ZnAuAg3 (space group #8) by DFT-PBEsol (remark: doubtful: the cell and its end members may not have kept one structure) -> energy of mixing from Au2Ag3 and Zn2Ag3 in the C2/m structure -19.64 meV/atom